## BaZnGe₂S₆ (space group P1)
r²SCANh results
calculated direct band gap: 3.75 eV
theoretical density: 3.81 g cm⁻³
ΔE vs. competing phases: 10 meV atom⁻¹

## PbHgOCl2 (space group Pmma)
HSE results
calculated direct band gap: 3.43 eV
theoretical density: 7.16 g cm⁻³
ΔE vs. competing phases: 85 meV atom⁻¹

## potassium magnesium arsenide K₂MgAs₂ (space group P4̄2₁m)
HSEsol results
calculated direct band gap: 1.66 eV
theoretical density: 3.10 g cm⁻³
ΔE vs. competing phases: 174 meV atom⁻¹

## Ra₂AcSbO₆ (space group R3̄)
r²SCANh results
calculated direct band gap: 5.22 eV
theoretical density: 8.66 g cm⁻³
ΔE vs. competing phases: -69 meV atom⁻¹

## Li2TiN2 (space group P42/nmc)
HSE results
calculated direct band gap: 3.62 eV

## calcium hafnium fluoride CaHfF₆ (space group P3)
HSE results
calculated direct band gap: 9.01 eV

## cesium gold carbide Cs₃AuC₄ (space group I4̄m2)
HSE results
calculated direct band gap: 3.35 eV
theoretical density: 4.22 g cm⁻³
ΔE vs. competing phases: 345 meV atom⁻¹

## nickel chromium fluoride NiCrF₆ (space group Pn3̄)
r²SCAN+U results
calculated direct band gap: 1.12 eV

## potassium platinum sulfide K₂PtS₂ (space group Immm)
HSEsol results
calculated direct band gap: 3.07 eV
calculated SOC-corrected band gap: 2.37 eV
theoretical density: 4.77 g cm⁻³
ΔE vs. competing phases: -110 meV atom⁻¹

## strontium thorium nitride SrThN₂ (space group R3̄m)
HSE results
calculated direct band gap: 1.87 eV

## Cs₂(OH)₂·H₂O (space group Imm2)
HSE results
calculated direct band gap: 5.51 eV

## Ta₄O₇Cl₅ (space group Cmmm)
HSE results
calculated direct band gap: 1.85 eV

## thallium bismuth oxide TlBiO₂ (space group I4̄m2)
GGA-PBEsol results
calculated direct band gap: 0.52 eV

## rubidium silver sulfide RbAg₃S₂ (space group C2/m)
HSE results
calculated direct band gap: 1.23 eV

## Hf3N3SeCl (space group R-3m)
HSE results
calculated direct band gap: 3.02 eV

## sodium gold sulfide NaAuS (space group Fddd)
HSE results
calculated direct band gap: 2.88 eV

## K₃BP₂ (space group R3̄m)
HSE results
calculated direct band gap: 2.82 eV

## K5AuAs2 (space group P63/mmc)
HSE results
calculated direct band gap: 1.10 eV

## aluminum arsenite (AlAsO₃) (space group P3̄1m)
HSE results
calculated direct band gap: 5.94 eV

## sodium barium fluoride NaBaF₃ (space group Pm3̄m)
r²SCAN results
calculated direct band gap: 6.85 eV

## LiGaSiO₄ (space group C222₁)
HSE results
calculated direct band gap: 6.13 eV

## MgMo3S4 (space group P-1)
HSE results
calculated direct band gap: 2.01 eV

## hafnium nickel antimonide Hf₃Ni₄Sb₄ (space group P4̄3m)
HSE results
calculated direct band gap: 1.29 eV

## cadmium nickel oxide Cd₂Ni₃O₅ (space group R3̄m)
r²SCAN+U results
calculated direct band gap: 1.01 eV